First-principles data

amorphous In-Ga oxide (In:Ga = 1:5), O atom (bonded to 3 Ga; 3.05 Å from the defect) at an O vacancy holding one H (charge -1; as H on metal; the missing O was bonded to 3 Ga; nearest metals Ga at 1.7 Å, Ga at 1.8 Å, Ga at 2.2 Å, In at 3.2 Å and Ga at 3.4 Å) / r²SCAN (remark: such values missed their lab check; a learned potential made the glass; metals trap two of the electrons, and in HSE06 such forms are almost never as stable as charge +1) / oxygen-17 quadrupolar coupling C_Q 5.84 MHz / η (EFG) 0.29
bare wurtzite ZnO(10-10), surface Zn atom (bonded to 3 O, and to F of the adsorbate; 0.2 Å above the adsorbate-free surface's top heavy atom; one of 2 alike) beside reacted ClF3 (split into ClF2 (on O and Zn) and F (on Zn)), coverage 0.75 per nm² / HSE06 ΔSCF on r²SCAN+rVV10 geometries (remark: its lab check passed, but had no case like this; its calibration, in a metal, may not carry over; other products may be lower) / Zn 2p3/2 BE (vs. E_vac of the adsorbate-free surface, one-point calibration to experiment) 1027.06 eV
WN [Pm-3m], Ta migration by the interstitial mechanism / PBEsol on r²SCAN geometries (remark: not checked against measurements) / migration energy along [001] 7.91 eV / upper bound on the 3D migration barrier 7.91 eV / formation energy of the highest transition state for Ta migration, referenced to bulk Ta 6.94 eV
alpha-cristobalite SiO2 (101) surface carrying 4.9 × 10¹⁴ single silanols/cm², band of the antisymmetric N-C stretch of CH3 bonded to N (the highest in wavenumber of 3 such; one mode per cell) at the reacting site after the step Hf-O-H* + SiH(NMe2)3 → Hf-O-SiH(NMe2)2* + HNMe2 (earlier: HfCl4 binds at O-H and loses Cl as HCl, then H2O replaces the grafted group's Cl with OH, releasing HCl (three times)), 1.6 nm² cell / GGA-PBEsol (remark: not checked against measurements; the product may have lower forms; rough, from few k-points) / IIR per cell (in-plane, x + y) 11 km/mol
amorphous InGaZnO_x (In/Ga/Zn molar ratio 5/1/3), O atom (neighbours Zn at 1.89 Å (which has 4 O), Zn at 2.01 Å (4 O), Zn at 2.02 Å (4 O), In at 2.31 Å (5 O); 3.3 Å from the defect) at an O vacancy (charge +2; the missing O was bonded to 2 In and 2 Zn; nearest metals In at 2.1 Å, Zn at 2.4 Å, In at 2.5 Å, Zn at 2.7 Å and Zn at 2.9 Å), 1 eV broadening, energy scale calibrated to ZnO's measured peak / LAK with a full core hole on r²SCAN geometries (remark: such values missed their lab check; a learned potential made the glass; includes a lasting rearrangement of the glass) / X-ray absorption onset E_onset at the O K edge (0.25 Mb criterion) 531.55 eV / spectral centroid Ec of the oxygen K-edge absorption in the range 528 to 548 eV 538.50 eV / photon energy of the 1st of 3 absorption maxima at the oxygen K edge 533.5 eV / E_peak (O K-edge XAS, 2nd of 3 peaks) 536.8 eV / O K-edge photoabsorption peak location (no. 3 of 3) 541.5 eV
Mo3Si (trimolybdenum silicide) [Pm-3n], He at a vacancy trap on the Mo sublattice, He next to 2 Mo and 4 Si, including the vacancy's formation, He taken from He gas, removed Mo referred to the pure element / PBEsol on rescaled r²SCAN geometries (remark: not checked against measurements) / energy of solution ΔE_sol (ZPE not included) 3.67 eV / dissolution energy with r2SCAN zero-point correction 3.76 eV
amorphous InGaZnO_x (In/Ga/Zn molar ratio 4/1/1), O atom (neighbours In at 2.14 Å (which has 6 O), In at 2.18 Å (6 O), In at 2.24 Å (5 O), In at 2.40 Å (5 O)), defect-free, quenched sample 7, rearranged to a lower form, 1 eV broadening, energy scale calibrated to ZnO's measured peak / LAK with a full core hole on r²SCAN geometries (remark: not checked against measurements; a learned potential made the glass) / O K-edge absorption cross section at the 1st of 2 peaks 1.26 Mb / O K-edge XANES peak height (absolute cross section, 2nd of 2 peaks) 0.87 Mb
manganese substituted for aluminum at the coincidence-site-lattice (CSL) interface of RuAl(110) and Ti(0001), substituting on the most compressed Al site, one solute atom per 1.26 nm², matched at 10:18 surface cells, rotated by 5.3°, Ti strained by -2.2% and -4.2% / r²SCAN (remark: not checked against measurements; an idealized interface, with no sites tried inside the Ti; a lower structure may exist; a lower, rearranged form isn't counted) / solute binding energy relative to a substitutional site in bulk RuAl, negative if bound 0.06 eV
decomposition SiI3OH* → SiI3* + OH* on MoSi2(110) (tetragonal, Mo/Si-terminated) / harmonic transition-state theory on RPBE//rev-vdW-DF2 / log10 k_fwd (s⁻¹) at 200 °C 0.9 / log10 k_fwd (s⁻¹) at 300 °C 3.0 / log10 k_fwd (s⁻¹) at 400 °C 4.5 / log₁₀(k_−1/s⁻¹), reverse step, per site with θ = 1 for each reacting adsorbate, T = 300 °C 3.2 / log10 of the probability of reaction per surface impingement from the gas at 300 °C -3.9
non-crystalline Ga-Zn oxide of metal composition Ga:Zn = 1:5, Zn atom (bonded to 4 O; 3.19 Å from the defect) at interstitial H (charge +1; as a hydroxyl; nearest metals Zn at 2.4 Å, Zn at 2.5 Å, Zn at 2.5 Å, Zn at 2.6 Å and Zn at 2.8 Å) / r²SCAN (remark: such values missed their lab check; a learned potential made the glass; includes a lasting rearrangement of the glass) / ⁶⁷Zn NMR quadrupolar coupling parameter C_Q 22.3 MHz / η (EFG) 0.51
gas-phase dissociation ScEt3⁺ → ScEt2 + C2H5⁺ / ωB97M-V//ωB97X-D3(BJ) (remark: not checked against measurements) / energy of dissociation at 0 K 3.75 eV
Al (aluminium) [Fm-3m], complex of substitutional Ru_Al with off-centre F_Al, 108-site supercell / PBEsol on rescaled r²SCAN geometries (remark: not checked against measurements; may include binding to the vacancy beside F; may not be converged with the k-mesh; only an order of magnitude, with no vibrational entropy) / log₁₀ Keq for the pairing reaction X + Y ⇌ XY at 100 °C (dilute limit, concentrations normalized per host atom) 2.3 / log₁₀ Keq for the pairing reaction X + Y ⇌ XY at 400 °C (dilute limit, concentrations normalized per host atom) 1.7
uncovered (111) face of copper, C atom (bonded to H, 2 C and Sc; one of 10 alike) of intact adsorbed ScCp3, coverage 1.14 per nm² / r²SCAN on r²SCAN+rVV10 geometries (remark: partly dissociated, with a bond stretched by over 18%; a charge-transfer final state, so the main line may lie higher) / Bader atomic charge q(C) in the core-hole final state, hole charge counted -1.29 e / core-hole-induced increase in the adsorbate's Bader electron count (overestimates CT) 0.78
monoclinic (P21/c) ZrO2 with Se on 3.12% of the anion sites, stress-free, Zr32O62Se2 cell / r²SCAN+rVV10 / average dynamical charge of Zr, Born (transverse) 5.33 e / average dynamical charge of O, Born (transverse) -2.69 e / average dynamical charge of Se, Born (transverse) -1.83 e
gas-phase ligand exchange TaH3Cp2 + AlCl3 → TaH2Cp2Cl + AlHCl2 / transition-state theory with Eckart tunneling on ωB97M-V//ωB97X-D3(BJ) (remark: not checked against measurements; overstated, as the saddle lies below the reactants; the pair may be trapped as a complex) / log10 P_rxn (per collision, T = 100 °C, high-pressure limit) -7.7 / log10 P_rxn (per collision, T = 200 °C, high-pressure limit) -6.5 / log10 P_rxn (per collision, T = 300 °C, high-pressure limit) -6.4 / log10 P_rxn (per collision, T = 400 °C, high-pressure limit) -6.3
an extra Mo atom in densified amorphous SiO2, Fermi level at mid-gap / DD-PBE0 on r²SCAN geometries (remark: not checked against measurements; the glass is a bond-switching model) / equilibrium charge state 2 e
α-aluminium oxide [R-3c], Al-site C neighboring Al-site Ge (C(Al)–Ge(Al)), charge 0, C3 symmetry / RPBE at r²SCAN's lattice / interatomic distance d_C–O from the defect C, averaged over 3 adjacent O atoms 1.507 angstrom
amorphous InGaZnO4 with a surface OH density of 6.9 nm⁻², band of the Si-H stretch of SiH3 bonded to O (the highest in wavenumber of 3 such; one mode per cell) at the reacting site after the step O-H* + SiH3(NiPr2) → O-SiH3* + HNiPr2, 1.2 nm² cell / rev-vdW-DF2 (remark: such values missed their lab check in r2SCAN+rVV10; one small patch, and a learned potential made the glass; the product may have lower forms) / harmonic normal-mode frequency 2162 1/cm
O adatom on Mo(321) already carrying 3.0 (CH3)3CN species/nm², 1.67 nm² cell / rev-vdW-DF2 (remark: the layer has a lower arrangement that the search missed; the search may have missed a lower arrangement of the layer) / shortest interfacial O–Mo bond, adsorbate O to surface Mo 1.97 angstrom
amorphous InGaZnO_x (In/Ga/Zn molar ratio 1/4/1), O atom (neighbours Ga at 1.83 Å (which has 4 O), Ga at 1.88 Å (5 O), Ga at 1.95 Å (5 O)), defect-free, quenched sample 4, 1 eV broadening, energy scale calibrated to ZnO's measured peak / LAK with a full core hole on r²SCAN geometries (remark: such values missed their lab check; a learned potential made the glass) / X-ray absorption onset E_onset at the O K edge (0.25 Mb criterion) 532.45 eV / spectral centroid Ec of the oxygen K-edge absorption in the range 528 to 548 eV 539.40 eV / photon energy of the 1st of 2 absorption maxima at the oxygen K edge 533.9 eV / E_peak (O K-edge XAS, 2nd of 2 peaks) 539.3 eV
surface reaction CH3CH2CH2CH3* → CH3CH2CH2CH2* + H* over η2-CuAl(001) (Al/Cu termination, b < c < a setting) / harmonic transition-state theory on rev-vdW-DF2 (remark: this method missed its lab check on barriers) / log10 k_fwd (s⁻¹) at 200 °C -1.7 / log10 k_fwd (s⁻¹) at 300 °C 0.6 / log10 k_fwd (s⁻¹) at 400 °C 2.3 / log₁₀(k_−1/s⁻¹), reverse step, per site with θ = 1 for each reacting adsorbate, T = 300 °C 0.3 / log10 of the probability of reaction per surface impingement from the gas at 300 °C -11.4
protolytic elimination of CH3OH from Hf(CH3O)(OH)3 + H2O to form Hf(OH)4 in the gas phase / PW6B95-D3(BJ)//ωB97X-D3(BJ) (remark: the same calculation in ωB97M-V missed its lab check on transition metals' reaction enthalpies) / H(products) − H(reactants) at 298 K 9.7 kJ/mol
Mg at the coincidence interface of Rh(111) with Si-terminated 3C-SiC(111), one solute atom per 0.75 nm², matched at 4:3 surface cells, rotated by 30°, SiC strained by 0.7% and 0.7% / GGA-PBEsol (remark: the same calculation in r2SCAN missed its lab check; an idealized interface, with no sites tried inside the SiC; the conductor would break within itself first) / Rice-Wang change in work of separation per solute atom, solute on the Rh fracture surface (negative if embrittling) -0.52 eV
wurtzite gallium mononitride [P63mc], Ga-site Ca neighboring a missing N atom (Ca(Ga)–v(N)), charge +2, atom: N with 3 Ga at 1.90 Å and 1 Ca at 2.22 Å, 2.2 Å from the defect / r²SCAN (remark: the vacancy's electrons may be shared out unevenly) / QTAIM atomic charge of N in the ground state -1.65 e / defect-induced change in the Bader charge on nitrogen -0.04 e
gaseous B(iPr)3, name: triisopropylborane / binary-encounter-Bethe (BEB) theory on G0W0 levels//ωB97X-D3(BJ) (remark: not checked against measurements) / total electron-impact ionization cross section Q_ion(10 eV) 0.0317 Å² / total electron-impact ionization cross section Q_ion(12 eV) 0.576 Å² / total electron-impact ionization cross section Q_ion(15 eV) 3.53 Å² / total electron-impact ionization cross section Q_ion(20 eV) 10.4 Å² / total electron-impact ionization cross section Q_ion(30 eV) 20.2 Å² / total electron-impact ionization cross section Q_ion(50 eV) 27.9 Å²
Ta3N5 in non-crystalline form, reaction Ta-N + HBr → Ta-Br + H-N of one molecule with one Ta-N bond, at one 1.94 Å bond picked for a low product, with the attacked Ta bonded to 5 N, and the leaving N to 3 Ta at angles of 100° and 102° to the bond / PBE0-D3(BJ) on r²SCAN+rVV10 geometries (remark: the same calculation in r2SCAN+rVV10 missed its lab check on reaction energies; a learned potential made the glass; other bonds change too; the search is unsure in glasses with a metal; the molecule falls apart with no barrier; the attacked bond doesn't fully break) / reaction energy ΔE referenced to the isolated molecule and the bare glass, negative if favorable -0.95 eV
*CH3CH(CH3)OH → *CH3CH(CH2)OH + *H over Pt(111) / rev-vdW-DF2 (remark: not checked against measurements) / reaction energy with each species adsorbed separately -0.10 eV
gas-phase ion-pair formation e⁻ + Fe(CO)3(py) → Fe(CO)2(py)⁻ + CO⁺ + e⁻, py: pyridine / r²SCAN-D4//ωB97X-D3(BJ) (remark: not checked against measurements; a ground state's spin is unsure) / thermodynamic threshold (T = 0 K) 14.47 eV
dissociation of adsorbed SiFCH3 into adsorbed CH3 and SiF on the Si-terminated Mo5Si3(110) surface / rev-vdW-DF2 / length of the breaking C-Si bond in the transition state 2.31 angstrom / abs(ν_imag) at the TS, rigid slab 235 1/cm / Bader charge on the adsorbate in the transition state (net) -0.47 e / ZPE correction to Ea,fwd -0.03 eV
subsurface fluorine occupying an interstitial position in Si-terminated NiSi2(111), the most weakly bound atom of an adsorbed layer of 9.8 F atoms/nm² (5 per cell), with the others left on the surface, most stable site 2.58 to 5.16 Å deep / rev-vdW-DF2 (remark: this method missed its lab check on pure metals; reference state: metastable, as a structure with another adatom moved lies lower) / energy referenced to fluorine adsorbed on the surface 3.28 eV
HfO2 [Pca21], In on Hf's site, net spin 2 μB at charge +1 and 1 μB at charge 0 / r²SCAN (remark: the same atoms are lower as another defect; one charge would lose its carrier to a band; such energies were too low in their lab check) / vertical transition energy for radiative electron capture, initial charge state +1 4.26 eV / optical ionization energy (vertical) for hole detrapping from charge +1 0.68 eV
(2×1)-reconstructed Ge(100) surface with one Ge–SH and one Ge–H per dimer, all Ge–SH on the same side of the row, surface S atom (bonded to Ge, and to Hf of the adsorbate; accepting an H bond from S; 0.1 Å below the adsorbate-free surface's top heavy atom) beside the adsorbed product of the step S-H* + Hf(NMe2)4 → S-Hf(NMe2)3* + HNMe2, coverage 0.78 per nm² / PBEsol ΔSCF on r²SCAN+rVV10 geometries (remark: its lab check passed, but had no case like this; the product may have lower forms) / S 2p3/2 BE (vs. E_vac of the adsorbate-free surface, one-point calibration to experiment) 166.11 eV